DFT results

Br₄CoLi (I4̄, no. 82)
functional: PET-OMat-S (machine-learned potential)
isotropic shear modulus μ (Hill approximation): 2.46 GPa
polycrystalline Young's modulus (Hill): 6.03 GPa
highest Gamma-point phonon wavenumber of the calculated cell: 290.0 cm^-1
isotropic Poisson ratio (VRH): 0.223
v_L (polycrystal): 1.482 km/s
v_t (polycrystal): 0.885 km/s

NbNi₂ (P6/mmm, no. 191)
functional: HISS
volume per atom: 13 Å³/atom

ordered Sn₀.₂₅Ge₀.₇₅O₂ (Immm, no. 71)
functional: DD-RSH-CAM+SOC
calculated smallest valence-to-conduction band gap at the same k-point: 4.844 eV

CaZrCo2 (P4/mmm), on the lattice of CaZrIr2
functional: HSE06 hybrid DFT
magnetic moment per atom: 0.5 μB/atom

Ga4SnBi2Se (I-42m)
functional: DFT (PBEsol)
elastic tensor component C44: 27.64 GPa
isotropic Poisson ratio (VRH): 0.287
v_L (polycrystal): 3.389 km/s
v_t (polycrystal): 1.853 km/s
θ_D from the mean sound velocity: 199.9 K

AlN₆W₅ (P3m1, no. 156)
functional: HSE06 hybrid DFT
density of electronic states g(E) within roughly 0.4 eV on either side of the Fermi level: 0.441 states/eV per atom

CaLuZn (I4mm, no. 107)
functional: WC
basal-plane resistivity scaling figure of merit (ρ_0λ): 17.87 10⁻¹⁶ Ω m²
ρλ figure of merit for c-axis transport: 17.43 10⁻¹⁶ Ω m²

La6Te4SO (C2/m), at 8 GPa
functional: HSE06 hybrid DFT
calculated E_g: 0.0 eV